Al3InS2Se4 (P1) was studied in DFT-LDA, where its orientationally averaged effective hole mass (harmonic average) equals 0.556 m_0 and its mixing energy relative to Al2SSe2 and In2SSe2 in the Cc structure equals 0.765 meV atom⁻¹.
Rb2CdO2 (I4/mmm) was studied in GGA-PBEsol, where its orientationally averaged effective hole mass (harmonic average) equals 1.944 m_0, its GH equals 11.89 GPa, its Young's modulus (Voigt–Reuss–Hill average) equals 31.27 GPa, its C11 equals 36.48 GPa and its C12 equals 16.36 GPa.